Relaxed structures from a DFT study of an α-In2Se3-type monolayer of Ga2SeTe2 (Te-Ga-Se-Ga-Te from the bottom)

They can include metastable forms, forms that only their symmetry keeps from distorting, and reference structures, such as a clean host or a free molecule. Many lattices were held, and may come from another functional.

A free-standing sheet (2 Ga, 1 Se and 2 Te atoms), relaxed in r2SCAN+rVV10 with the lattice free:
5
Lattice="3.4888 -2.0143 0 3.4888 2.0143 0 0 0 21" pbc="T T F"
Te 0 0 7.236
Ga 2.326 0 8.497
Se 2.326 0 10.829
Ga 4.652 0 12.382
Te 0 0 13.764

A free-standing sheet (2 Ga, 1 Se and 2 Te atoms), relaxed in r2SCAN+rVV10:
5
Lattice="3.4888 -2.0143 0 3.4888 2.0143 0 0 0 21" pbc="T T F"
Te 5.582 0 7.389
Ga 0.93 0 8.78
Se 3.256 0 10.5
Ga 5.582 0 12.22
Te 0.93 0 13.611

A free-standing sheet (2 Ga, 1 Se and 2 Te atoms), relaxed in r2SCAN+rVV10:
5
Lattice="3.4888 -2.0143 0 3.4888 2.0143 0 0 0 21" pbc="T T F"
Te 0.094 0.041 7.241
Ga 2.42 0.041 8.501
Se 2.339 0.006 10.831
Ga 4.549 -0.047 12.392
Te 6.88 -0.041 13.773

A free-standing sheet (2 Ga, 1 Se and 2 Te atoms), relaxed in r2SCAN+rVV10:
5
Lattice="3.4888 -2.0143 0 3.4888 2.0143 0 0 0 21" pbc="T T F"
Te 1.048 0 7.139
Ga 3.419 0 8.414
Se 2.42 0 10.515
Ga 3.554 0 12.573
Te 5.84 0 13.86

A free-standing sheet (2 Ga, 1 Se and 2 Te atoms), relaxed in r2SCAN+rVV10:
5
Lattice="3.4888 -2.0143 0 3.4888 2.0143 0 0 0 21" pbc="T T F"
Te 2.791 0 7.236
Ga 5.117 0 8.496
Se 5.117 0 10.829
Ga 2.791 0 12.384
Te 0.465 0 13.762

A free-standing sheet (2 Ga, 1 Se and 2 Te atoms), relaxed in r2SCAN+rVV10 with the lattice free:
5
Lattice="3.3577 -1.9386 0 3.3577 1.9386 0 0 0 21" pbc="T T F"
Te 5.372 0 7.308
Ga 0.895 0 8.791
Se 3.134 0 10.5
Ga 5.372 0 12.209
Te 0.895 0 13.692

A free-standing sheet (2 Ga, 1 Se and 2 Te atoms), relaxed in r2SCAN+rVV10 with the lattice free:
5
Lattice="3.5279 -2.0368 0 3.5415 2.0604 0 0 0 21" pbc="T T F"
Te 2.826 -1.244 7.168
Ga 1.621 0.82 8.42
Se 2.612 0.408 10.5
Ga 5.288 -0.977 12.58
Te 4.149 1.048 13.832

A free-standing sheet (2 Ga, 1 Se and 2 Te atoms), relaxed in r2SCAN+rVV10 with the lattice free:
5
Lattice="3.5417 -1.989 0 3.5417 1.989 0 0 0 21" pbc="T T F"
Te 6.84 0 7.191
Ga 2.095 0 8.449
Se 2.338 0 10.766
Ga 5.017 0 12.361
Te 0.238 0 13.734

A free-standing sheet (2 Ga, 1 Se and 2 Te atoms), relaxed in r2SCAN+rVV10 with the lattice free:
5
Lattice="3.4917 -2.0159 0 3.4917 2.0159 0 0 0 21" pbc="T T F"
Te 2.793 0 7.238
Ga 5.121 0 8.496
Se 5.121 0 10.829
Ga 2.793 0 12.383
Te 0.466 0 13.76

A free-standing sheet (2 Ga, 1 Se and 2 Te atoms), relaxed in r2SCAN+rVV10:
5
Lattice="3.4888 -2.0143 0 3.4888 2.0143 0 0 0 21" pbc="T T F"
Te 2.785 -1.237 7.148
Ga 1.588 0.791 8.427
Se 2.591 0.384 10.5
Ga 5.226 -0.965 12.573
Te 4.092 1.027 13.852

A free-standing sheet (2 Ga, 1 Se and 2 Te atoms), relaxed in r2SCAN+rVV10 while held at one point of the path of reversal:
5
Lattice="3.4888 -2.0143 0 3.4888 2.0143 0 0 0 21" pbc="T T F"
Te 2.793 -1.243 7.151
Ga 1.594 0.781 8.431
Se 2.62 0.442 10.507
Ga 5.202 -0.987 12.579
Te 4.073 1.008 13.858

A free-standing sheet (2 Ga, 1 Se and 2 Te atoms), relaxed in r2SCAN with the lattice free:
5
Lattice="3.5071 -2.0248 0 3.5071 2.0248 0 0 0 21" pbc="T T F"
Te 0 0 7.268
Ga 2.338 0 8.522
Se 2.338 0 10.858
Ga 4.676 0 12.416
Te 0 0 13.791

A free-standing sheet (2 Ga, 1 Se and 2 Te atoms), relaxed in r2SCAN:
5
Lattice="3.5071 -2.0248 0 3.5071 2.0248 0 0 0 21" pbc="T T F"
Te 5.611 0 7.388
Ga 0.935 0 8.77
Se 3.273 0 10.5
Ga 5.611 0 12.23
Te 0.935 0 13.612

A free-standing sheet (2 Ga, 1 Se and 2 Te atoms), relaxed in r2SCAN:
5
Lattice="3.5071 -2.0248 0 3.5071 2.0248 0 0 0 21" pbc="T T F"
Te 1.039 0.193 7.188
Ga 3.405 0.217 8.46
Se 2.574 -0.437 10.548
Ga 3.522 0.022 12.636
Te 5.826 0.005 13.906

A free-standing sheet (2 Ga, 1 Se and 2 Te atoms), relaxed in r2SCAN:
5
Lattice="3.5071 -2.0248 0 3.5071 2.0248 0 0 0 21" pbc="T T F"
Te 1.057 0 7.136
Ga 3.437 0 8.403
Se 2.452 0 10.512
Ga 3.562 0 12.585
Te 5.859 0 13.864

A free-standing sheet (2 Ga, 1 Se and 2 Te atoms), relaxed in r2SCAN:
5
Lattice="3.5071 -2.0248 0 3.5071 2.0248 0 0 0 21" pbc="T T F"
Te 2.806 0 7.238
Ga 5.144 0 8.492
Se 5.144 0 10.829
Ga 2.806 0 12.389
Te 0.468 0 13.76

A free-standing sheet (2 Ga, 1 Se and 2 Te atoms), relaxed in r2SCAN with the lattice free:
5
Lattice="3.3904 -1.9574 0 3.3904 1.9574 0 0 0 21" pbc="T T F"
Te 5.425 0 7.325
Ga 0.904 0 8.767
Se 3.164 0 10.5
Ga 5.425 0 12.233
Te 0.904 0 13.675

A free-standing sheet (2 Ga, 1 Se and 2 Te atoms), relaxed in r2SCAN with the lattice free:
5
Lattice="3.5524 -2.051 0 3.5641 2.0712 0 0 0 21" pbc="T T F"
Te 2.859 -1.241 7.164
Ga 1.644 0.834 8.406
Se 2.609 0.42 10.5
Ga 5.32 -1.002 12.594
Te 4.172 1.035 13.836

A free-standing sheet (2 Ga, 1 Se and 2 Te atoms), relaxed in r2SCAN with the lattice free:
5
Lattice="3.5716 -1.9955 0 3.5716 1.9955 0 0 0 21" pbc="T T F"
Te 6.88 0 7.19
Ga 2.095 0 8.44
Se 2.335 0 10.76
Ga 5.094 0 12.373
Te 0.264 0 13.736

A free-standing sheet (2 Ga, 1 Se and 2 Te atoms), relaxed in r2SCAN with the lattice free:
5
Lattice="3.5107 -2.0269 0 3.5107 2.0269 0 0 0 21" pbc="T T F"
Te 2.809 0 7.24
Ga 5.149 0 8.492
Se 5.149 0 10.829
Ga 2.809 0 12.389
Te 0.468 0 13.758

A free-standing sheet (2 Ga, 1 Se and 2 Te atoms), relaxed in r2SCAN:
5
Lattice="3.5071 -2.0248 0 3.5071 2.0248 0 0 0 21" pbc="T T F"
Te 2.822 -1.216 7.141
Ga 1.619 0.823 8.411
Se 2.584 0.398 10.5
Ga 5.24 -1.004 12.589
Te 4.101 0.998 13.859

A free-standing sheet (2 Ga, 1 Se and 2 Te atoms), relaxed in PBEsol with the lattice free:
5
Lattice="3.4765 -2.0071 0 3.4765 2.0071 0 0 0 21" pbc="T T F"
Te 0 0 7.26
Ga 2.318 0 8.533
Se 2.318 0 10.876
Ga 4.635 0 12.397
Te 0 0 13.788

A free-standing sheet (2 Ga, 1 Se and 2 Te atoms), relaxed in PBEsol:
5
Lattice="3.4765 -2.0071 0 3.4765 2.0071 0 0 0 21" pbc="T T F"
Te 5.562 0 7.405
Ga 0.927 0 8.803
Se 3.245 0 10.5
Ga 5.562 0 12.197
Te 0.927 0 13.595

A free-standing sheet (2 Ga, 1 Se and 2 Te atoms), relaxed in PBEsol:
5
Lattice="3.4765 -2.0071 0 3.4765 2.0071 0 0 0 21" pbc="T T F"
Te 0.003 0 7.189
Ga 2.321 0 8.462
Se 2.317 0 10.805
Ga 4.633 0 12.327
Te 6.95 0 13.717

A free-standing sheet (2 Ga, 1 Se and 2 Te atoms), relaxed in PBEsol:
5
Lattice="3.4765 -2.0071 0 3.4765 2.0071 0 0 0 21" pbc="T T F"
Te 2.781 0 7.237
Ga 5.099 0 8.509
Se 5.099 0 10.852
Ga 2.781 0 12.375
Te 0.464 0 13.761

A free-standing sheet (2 Ga, 1 Se and 2 Te atoms), relaxed in PBEsol with the lattice free:
5
Lattice="3.2905 -1.8998 0 3.2905 1.8998 0 0 0 21" pbc="T T F"
Te 5.265 0 7.25
Ga 0.877 0 8.842
Se 3.071 0 10.5
Ga 5.265 0 12.158
Te 0.877 0 13.75

A free-standing sheet (2 Ga, 1 Se and 2 Te atoms), relaxed in PBEsol with the lattice free:
5
Lattice="3.5091 -2.026 0 3.5276 2.058 0 0 0 21" pbc="T T F"
Te 2.8 -1.237 7.178
Ga 1.602 0.822 8.44
Se 2.637 0.388 10.5
Ga 5.254 -0.958 12.56
Te 4.126 1.06 13.822

A free-standing sheet (2 Ga, 1 Se and 2 Te atoms), relaxed in PBEsol with the lattice free:
5
Lattice="3.5109 -2.0455 0 3.5109 2.0455 0 0 0 21" pbc="T T F"
Te 1.079 0 7.17
Ga 3.479 0 8.43
Se 2.41 0 10.503
Ga 3.557 0 12.563
Te 5.86 0 13.834

A free-standing sheet (2 Ga, 1 Se and 2 Te atoms), relaxed in PBEsol with the lattice free:
5
Lattice="3.4821 -2.0104 0 3.4821 2.0104 0 0 0 21" pbc="T T F"
Te 2.786 0 7.241
Ga 5.107 0 8.509
Se 5.107 0 10.853
Ga 2.786 0 12.374
Te 0.464 0 13.757

A free-standing sheet (2 Ga, 1 Se and 2 Te atoms), relaxed in PBEsol:
5
Lattice="3.4765 -2.0071 0 3.4765 2.0071 0 0 0 21" pbc="T T F"
Te 2.768 -1.226 7.158
Ga 1.573 0.797 8.447
Se 2.618 0.362 10.5
Ga 5.195 -0.958 12.553
Te 4.068 1.026 13.842

A free-standing sheet (2 Ga, 1 Se and 2 Te atoms), relaxed in PBEsol while held at one point of the path of reversal:
5
Lattice="3.4765 -2.0071 0 3.4765 2.0071 0 0 0 21" pbc="T T F"
Te 2.77 -1.242 7.162
Ga 1.573 0.774 8.452
Se 2.651 0.424 10.508
Ga 5.176 -0.971 12.557
Te 4.054 1.016 13.846

A free-standing sheet (2 Ga, 1 Se and 2 Te atoms), relaxed in LDA:
5
Lattice="3.4436 -1.9882 0 3.4436 1.9882 0 0 0 21" pbc="T T F"
Te 5.51 0 7.421
Ga 0.918 0 8.829
Se 3.214 0 10.5
Ga 5.51 0 12.171
Te 0.918 0 13.579

A free-standing sheet (2 Ga, 1 Se and 2 Te atoms), relaxed in LDA:
5
Lattice="3.4436 -1.9882 0 3.4436 1.9882 0 0 0 21" pbc="T T F"
Te 0.001 0 7.213
Ga 2.297 0 8.476
Se 2.296 0 10.803
Ga 4.59 0 12.311
Te 6.886 0 13.696

A free-standing sheet (2 Ga, 1 Se and 2 Te atoms), relaxed in LDA:
5
Lattice="3.4436 -1.9882 0 3.4436 1.9882 0 0 0 21" pbc="T T F"
Te 2.755 0 7.26
Ga 5.051 0 8.522
Se 5.051 0 10.848
Ga 2.755 0 12.358
Te 0.459 0 13.738

A free-standing sheet (2 Ga, 1 Se and 2 Te atoms), relaxed in LDA with the lattice free:
5
Lattice="3.2639 -1.8844 0 3.2639 1.8844 0 0 0 21" pbc="T T F"
Te 5.222 0 7.275
Ga 0.87 0 8.857
Se 3.046 0 10.5
Ga 5.222 0 12.143
Te 0.87 0 13.725

A free-standing sheet (2 Ga, 1 Se and 2 Te atoms), relaxed in LDA with the lattice free:
5
Lattice="3.4699 -2.0033 0 3.4912 2.0402 0 0 0 21" pbc="T T F"
Te 2.756 -1.236 7.207
Ga 1.576 0.802 8.461
Se 2.621 0.38 10.5
Ga 5.202 -0.93 12.539
Te 4.087 1.07 13.793

A free-standing sheet (2 Ga, 1 Se and 2 Te atoms), relaxed in LDA with the lattice free:
5
Lattice="3.4468 -1.9865 0 3.4468 1.9865 0 0 0 21" pbc="T T F"
Te 6.876 0 7.213
Ga 2.278 0 8.477
Se 2.297 0 10.803
Ga 4.615 0 12.311
Te 0.018 0 13.696

A free-standing sheet (2 Ga, 1 Se and 2 Te atoms), relaxed in LDA with the lattice free:
5
Lattice="3.4493 -1.9914 0 3.4493 1.9914 0 0 0 21" pbc="T T F"
Te 2.759 0 7.263
Ga 5.059 0 8.522
Se 5.059 0 10.849
Ga 2.759 0 12.357
Te 0.46 0 13.735

A free-standing sheet (2 Ga, 1 Se and 2 Te atoms), relaxed in LDA:
5
Lattice="3.4436 -1.9882 0 3.4436 1.9882 0 0 0 21" pbc="T T F"
Te 2.734 -1.222 7.187
Ga 1.551 0.78 8.467
Se 2.602 0.354 10.5
Ga 5.151 -0.939 12.533
Te 4.033 1.027 13.813

A free-standing sheet (2 Ga, 1 Se and 2 Te atoms), relaxed in LDA while held at one point of the path of reversal:
5
Lattice="3.4436 -1.9882 0 3.4436 1.9882 0 0 0 21" pbc="T T F"
Te 2.732 -1.243 7.191
Ga 1.549 0.753 8.473
Se 2.634 0.412 10.507
Ga 5.134 -0.946 12.537
Te 4.021 1.023 13.817

A free-standing sheet (2 Ga, 1 Se and 2 Te atoms), loosely relaxed in r2SCAN+rVV10:
5
Lattice="3.4888 -2.0143 0 3.4888 2.0143 0 0 0 21" pbc="T T F"
Te 3.123 -0.97 7.133
Ga 1.934 0.999 8.415
Se 5.949 -0.094 10.499
Ga 1.924 1.014 12.585
Te 3.113 -0.956 13.867

A free-standing sheet (2 Ga, 1 Se and 2 Te atoms), loosely relaxed in r2SCAN+rVV10:
5
Lattice="3.4888 -2.0143 0 3.4888 2.0143 0 0 0 21" pbc="T T F"
Te 2.959 1.057 7.14
Ga 1.775 -0.997 8.417
Se 2.237 -0.098 10.511
Ga 5.183 0.933 12.575
Te 4.04 -1.046 13.862
